| formula | system | method | remark | relative Gibbs energy of the post-reaction complex (25 °C, separated reactants as zero) [kJ mol⁻¹] |
|---|---|---|---|---|
| breaking of the silicon-silicon bond in Si(OH)₃-SiH(SiH₃)₂ (a molecular model of silicon) by the F⁻ ion in water | explicit solvation by 3 further H2O, 1 mol dm⁻³ etchant, by an associative mechanism | ωB97M-V/C-PCM//B3LYP-D4 | this method missed its lab check | -73.6 |
| the aqueous cleavage of the Si-O bond of Si(CH3)F2-OSiH3 (a cluster model of a low-k organosilicate) by HF | 3 further explicit waters, etchant at 1 mol/L, associative path | DLPNO-CCSD(T)/CBS//B3LYP-D4 plus ωB97M-V/SMD solvation | this method missed its lab check | 32.8 |